formula, symmetry, system, theory, remark, result
Cu3NiAl6, "Amm2, #38", -, EAM (force field), doubtful: it relaxed to a cell whose proportions differ from the given one's by over 8%, elastic Debye temperature 380.3 K
Sc4InBiN2, P-6m2, "(11-20) surface, 6.6 Å film", r2SCAN meta-GGA, -, surface energy 1.22 J/m²